Computed values

Formula & Symmetry & Case & Method & Remark & Principal ⁵⁷Fe hyperfine value (smallest in size) [MHz] & Principal ⁵⁷Fe hyperfine value (middle in size) [MHz] & Principal ⁵⁷Fe hyperfine value (largest in size) [MHz] & Core-polarization part of the isotropic ⁵⁷Fe hyperfine coupling [MHz] \\
\hline
wurtzite GaN & P63mc & Fe on Ga's site next to Li on Ga's site, charge 0, spin 5/2, about C1 symmetry, nucleus: Fe with 4 N at 1.85 to 1.95 Å, part of the defect and with the most spin & hybrid DFT (HSE06) & transition-metal guests' couplings missed their lab check; the ground state is unsure; may be spin-contaminated; the orbital term is left out, and may be large & -11.4 & -11.8 & -14.9 & -25.3 \\